First-principles data

An O atom (bonded to 1 Ga and 3 Zn at 1.89 to 2.17 Å) in non-crystalline InGaZnO$_{4}$ (quenched sample no. 5, free of defects) was studied in r2SCAN meta-GGA (remark: such values missed their lab check; a learned potential made the glass), where its ¹⁷O quadrupole coupling constant (C_Q) equals 4.48 MHz and its electric field gradient asymmetry parameter equals 0.60.

The reaction Hhfac → hfac* + H* (by O-H scission, opening one of the surface's Si-O bonds; Hhfac = hexafluoroacetylacetone (enol)) on a-SiO$_{2}$ with a surface OH coverage of 4.1 per nm² (cell footprint 1.45 nm²) was studied in HSE06-D3(BJ)//r2SCAN+rVV10 (remark: r2SCAN+rVV10 missed its lab check on barriers; one patch of a glass that a learned potential made; the slab has a lower form), where its ΔE‡ (from the adsorbed state) equals 1.17 eV and its transition-state energy relative to the separated reactants equals 0.33 eV.